Crystal, Space group, System, Functional, Remark, Result
the reaction SiH2Br* → SiH2* + Br* on Si-terminated tetragonal MoSi2(112), -, -, harmonic transition-state theory on r2SCAN+rVV10//rev-vdW-DF2, the same calculation in rev-vdW-DF2 missed its lab check on barriers, "lg(k_fwd/s⁻¹) at 200 °C 6.7; lg(k_fwd/s⁻¹) at 300 °C 7.7; lg(k_fwd/s⁻¹) at 400 °C 8.4; log10(k_rev/s⁻¹) at 300 °C, per site at unit coverages 2.7"
amorphous InGaZnO4 with 6.9 OH per nm², -, "surface Ga atom (bonded to 3 O, and to F of the adsorbate; 1.5 Å below the adsorbate-free surface's top heavy atom) beside reacted NF3 (split into FNO (with O from the slab, with no bond to the surface), F (on Ga and Zn) and F (on Ga)), coverage 0.86 per nm²", r2SCAN ΔSCF on r2SCAN+rVV10 geometries, "its lab check passed, but had no case like this; one small patch, and a learned potential made the glass; the surface is metastable, as it has a lower form; other products may be lower", gallium 2p3/2 core-electron binding energy shift (ΔCEBE) from the same level in the substrate 0.77 eV; initial-state part of BE(Ga 2p3/2) − BE(substrate Ga 2p3/2) 0.20 eV; final-state relaxation term in BE(Ga 2p3/2) − BE(substrate Ga 2p3/2) 0.57 eV
m-phase Hf₀.₅Zr₀.₅O₂ (P21/c) with a cerium content of 6.25% of all cations, -, "lattice-matched to the polar phase's (111) plane under +3% biaxial strain, own minimum-energy orientation, cation disorder from a single Hf₁₅Zr₁₅Ce₂O₆₄ SQS", DFT (LDA), not checked against measurements, ΔE vs. polar Pca21 film -44.1 meV per formula unit
C₂H₆ adsorbed on C49 TiSi₂(021) with Si termination (a < c < b setting), -, -, rev-vdW-DF2, this method missed its lab check, "surface binding energy of the adsorbate, E_b (negative if bound) -0.20 eV; E_f (vs. CH₄(g), H₂(g)) 0.51 eV"
Heusler ScAg₂In, -, crystal structure from r2SCAN, HSE06 + Boltzmann transport with a constant mean free path, not checked against measurements, "orbital MR (B ⊥ I, Bλ = 100 T nm, three-axis average) 1.4 %; orbital MR (B ⊥ I, Bλ = 1000 T nm, three-axis average) 51 %; orbital Δρ/ρ (B ∥ I, three-axis average, Bℓ = 100 T nm) 0.81 %; orbital Δρ/ρ (B ∥ I, three-axis average, Bℓ = 1000 T nm) 12 %"
Ta in place of one Mo atom 2.3 Å below the stepped Mo(321) surface, -, -, BEEF-vdW on rescaled rev-vdW-DF2 geometries, the same calculation in rev-vdW-DF2 missed its lab check on pure metals, "substitutional energy of Ta at the Mo site (μ_Ta and μ_Mo from the pure solids) -0.52 eV; impurity segregation energy, E(this site) − E(same site type 4.0 Å deep) -0.02 eV"
F⁻-induced Si–O bond scission in the SiO₂ model cluster Si(OSiH₃)₃-OSiH₃ in water, -, "plus 3 explicit H2O, etchant conc. 1 M, proceeding associatively", B3LYP-D4/C-PCM, this method missed its lab check, free energy difference at 25 °C between the two points that fix the ωB97M-V barrier (upper minus lower) 95.8 kJ mol⁻¹
CH₃N(CH₂)CHC(CH₂)O adsorbate on Cu(111), -, -, optB88-vdW//rev-vdW-DF2, the same calculation in rev-vdW-DF2 missed its lab check, "ΔE_form (ref. CH₄(g), H₂O(g), NH₃(g), H₂(g)) 6.08 eV"
"Ge-Si bond oxidation by H₂O₂ + HCl in water (SiGe, cluster model Ge(SiH₃)(OH)₂-SiH₃)", -, "3 more explicit waters, c(etchant) = 1 mol/L, etchant preassembled, oxidation in multiple steps", ωB97M-V/C-PCM//B3LYP-D4, this method missed its lab check, "G(reactant complex) − G(separated reactants) at 25 °C -3.4 kJ mol⁻¹; Gibbs energy of the first transition state relative to the separated reactants (Si-O forms, Ge-Si breaks and 2 H transfers, 25 °C) 75.7 kJ/mol; free energy of the bond-cleaved intermediate (no replacement group bound) with respect to the isolated reactants at 25 °C -13.4 kJ mol⁻¹; Gibbs energy of the second transition state relative to the separated reactants (Ge-O forms, O-O breaks and 2 H transfers, 25 °C) 48.8 kJ/mol; ΔG(separated reactants → product complex) at 25 °C -449.5 kJ mol⁻¹"
phosphosilicate glass with one P to eight Si (modelled as Si32P4O74), -, "reaction P=O + NH3 → P(NH2)-OH of one molecule with one P=O bond, at one 1.45 Å bond picked for a low transition state, with the attacked P bonded to 4 O, and the double bond's O to 1 P", r2SCAN+rVV10, "barely checked against measurements; the glass is a bond-switching model; other bonds change too; probably about 0.2 eV too low, to judge by coupled cluster on molecules; includes the molecule's move from another atom, where it may react more easily", energy barrier relative to the most stable pre-reaction complex at the bond 1.62 eV
anatase TiO2 with 1 La for Ti and 1 interstitial H in 16 formula units, -, "lowest arrangement found, stress-free, space group Pm, the ideal anatase cell's axes a ≤ b", PBEsol on r2SCAN+rVV10 geometries, this method missed its lab check, optical relative permittivity parallel to a 6.42; high-frequency dielectric constant along b 6.32; ε_∞ (E ∥ c) 5.85
gas-phase dissociative electron attachment e⁻ + Zn(OiPr)2 → Zn(OiPr)⁻ + OiPr, -, -, r2SCAN-D4//ωB97X-D3(BJ), not checked against measurements, 0 K thermochemical limit for the reaction 1.86 eV
a-InZnO (In:Zn = 1:2), -, "O atom (bonded to 1 In and 3 Zn; 3.14 Å from the defect) at interstitial H (charge +1; as a hydroxyl; nearest metals Zn at 2.3 Å, In at 2.6 Å, In at 2.8 Å, In at 2.9 Å and Zn at 3.2 Å)", LAK on r2SCAN geometries, such values missed their lab check; a learned potential made the glass, NQCC C_Q for ¹⁷O 2.32 MHz
α-cristobalite SiO2(101) with 4.9 single silanols per nm², -, "reaction O-SiH(NMe2)2* + H2O → O-SiH(NMe2)(OH)* + HNMe2 (co-reactant's ligand exchange; following O-H* + SiH(NMe2)3 → O-SiH(NMe2)2* + HNMe2; the grafted Si is bonded to one O of the surface), 1.63 nm² cell", rev-vdW-DF2//r2SCAN+rVV10, r2SCAN+rVV10 missed its lab check on barriers; a higher saddle may lie on the way; other bonds change too; the by-product is still bonded, reverse barrier height with respect to the products in their adsorbed state 0.48 eV
a-InGaZnO (In:Ga:Zn = 1:4:1), -, "In atom (neighbours O at 2.01, 2.03, 2.12, 2.17 and 2.57 Å; nearest metal Ga at 3.05 Å; 2.51 Å from the defect) at an O vacancy (charge +2; the missing O was bonded to 2 In and 1 Ga; nearest metals Ga at 2.2 Å, In at 2.5 Å, In at 2.6 Å, Ga at 3.1 Å and In at 3.4 Å)", HSE06 on r2SCAN geometries, "such values missed their lab check, which had only other elements; a learned potential made the glass", C_Q (e²qQ/h) of ¹¹⁵In 340 MHz; asymmetry parameter of the nuclear quadrupole interaction 0.45
the gas-phase reaction Ge2H6 + HF → GeH2(GeH3)F + H2, -, -, PBE0-D3(BJ), -, "ΔrH(298 K) -28.7 kJ mol⁻¹; ΔrS(298 K, 1 bar) -6 J/(mol K)"
"AlEt3 adsorbed on fluorinated monoclinic HfO2(-111), with 18.3 F per nm²", -, "adsorbed as the whole molecule, 0.76 per square nanometre", HSE06-D3//r2SCAN+rVV10, "not checked against measurements; partly dissociated, with a bond stretched by over 18%; counts from the monomer, though the vapour can be largely dimers; the surface is metastable, as it has a lower form; a bond of the surface opens", "adsorption energy, negative when adsorption is favourable -1.37 eV"
gas-phase dissociative ionization e⁻ + HfCpH → HfH⁺ + Cp + 2 e⁻, -, -, CCSD(T)//ωB97X-D3(BJ), not checked against measurements; a ground state's spin is unsure; a structure keeps a stray imaginary mode, 0 K thermochemical limit for the reaction 11.36 eV
surface reaction Mo(HN(CH₃)₂)(NH₂)(ads) → Mo(NH₂)(ads) + HN(CH₃)₂(ads) on Mo/N-terminated β-Mo₂N(001), -, -, rev-vdW-DF2, this method puts whole depositions too far uphill, ΔE_rxn (species adsorbed separately) 0.08 eV
Sr₂Bi₃, "Pnna, #52", "DFT structure at the r2SCAN level, a axis longest and c shortest", r2SCAN with spin–orbit coupling, "without dispersion, so weakly bound layers or chains may lie too far apart", G/A (ballistic) across (001) 0.191 ×10¹⁵ S/m²; G/A (ballistic) across (100) 0.0634 ×10¹⁵ S/m²; G/A (ballistic) across (010) 0.196 ×10¹⁵ S/m²; G/A (ballistic) across (110) 0.183 ×10¹⁵ S/m²; G/A (ballistic) across (101) 0.180 ×10¹⁵ S/m²; G/A (ballistic) across (011) 0.174 ×10¹⁵ S/m²
Al₂O₃ on SiO₂/Si(001), -, O atom (bonded to 3 Al at 1.79 to 1.91 Å; 1.1 Å into the amorphous Al2O3 from the SiO2/Al2O3 interface nearest the channel's lower face) in a stack, HSE06 ΔSCF, atoms' shifts narrowly missed their lab check; one small model of the interface; includes this model's interface dipole, shift in oxygen 1s binding energy from the average for atoms inside the amorphous SiO₂ layer atop the channel -1.21 eV
cubic Y₂O₃, "Ia3̄, #206", "Oᵢ, charge +1, spin 1/2, about C1 symmetry, nucleus: Y with 6 O at 2.16 to 2.32 Å, 2.29 Å from the atom with the most spin", PBEsol on HSE06 geometries, the isotropic part lacks core polarization, isotropic HFCC of ⁸⁹Y 3.74 MHz; ⁸⁹Y dipolar hyperfine coupling constant T (A∥ = A_iso + 2T) -0.02 MHz
gas-phase dissociative electron attachment e⁻ + RhMe(CO)3 → Rh(CO)3⁻ + CH3, -, -, B2GP-PLYP-D3(BJ)//ωB97X-D3(BJ), not checked against measurements, 0 K thermochemical limit for the reaction -0.30 eV
(112̄0) 180° domain wall in R3c LiNb₀.₃₆₄Ta₀.₆₃₆O₃, -, "the Y wall, one random arrangement of 220 sites", r2SCAN+rVV10, -, single-domain lattice constant a 5.116 Å; c-axis lattice constant of the single-domain state 13.79 Å